compound, symmetry, system, expt., method, result
Sc4As3(001) surface, P4/nmm, -, -, r²SCAN+rVV10, surface energy 0.98 J/m²
Ga2Sn2O5, Ccc2, -, -, r²SCAN+rVV10, volume 16.7 Å³ per atom
KPtTl, F-43m, -, -, hybrid DFT (HSE06), theoretical band gap 0.00 eV
NaTlRhMo2O3(PO4)3, Pmmn, -, -, r²SCAN+U, lead of parallel spins over the best other order -81 meV per magnetic atom
Bi2ZnZrO6, P21, -, -, DFT (r2SCAN), formation energy -2.01 eV per atom
CrGe4, Im-3m, -, -, DFT (r2SCAN), largest atomic moment 2.39 μB; magnetisation 0.00 T; size of the spin polarisation at Fermi level 0.00 %; lead of parallel spins over the best other order -21 meV per magnetic atom
Cs2SiSb2, Ibam, -, -, "diffusion Monte Carlo on cohesion (with LDA's fixed nodes, against r²SCAN)", correction by diffusion Monte Carlo to the cohesive energy 0.04 eV per atom
AgHg6AlTe8(102) surface, P-42m, -, -, r²SCAN+rVV10, surface energy 0.31 J/m²
MgHgZn2Te4, I-4, -, -, r²SCAN+rVV10, shear modulus 18 GPa; Young's modulus 48 GPa
Ba5SrAuScHf2Ti2O18, Imm2, -, -, DFT (r2SCAN), density 7.18 g/cm³; energy above competing phases 19 meV/atom; cohesive energy 6.21 eV/atom
Zn2BeWN4(110) surface, I-4, -, -, DFT (r2SCAN), surface energy 1.82 J/m²
Mn4O5(OH)3, P1, -, -, the RPA on the volume (on r²SCAN's orbitals), volume by the RPA 8.56 Å³ per atom
V3CrRu4, Im-3m, -, -, DFT (r2SCAN), net magnetic moment 0.57 μB per atom
TiVPd2Si2(210) surface, P21/m, -, -, DFT (r2SCAN), surface energy 1.78 J/m²
TiVS2, P-3m1, "double counting: fixed, kelvin: 600", -, "r²SCAN+DMFT at 600 K with a fixed double counting, paramagnetic", paramagnet's gap by DMFT 0.0 eV
BaCrO4, R-3m, without spin polarization, "BaCrO4 (phase not stated): density 4.498 g/cm³ (288 K, orthorhombic)", r²SCAN+U, density 4.12 g/cm³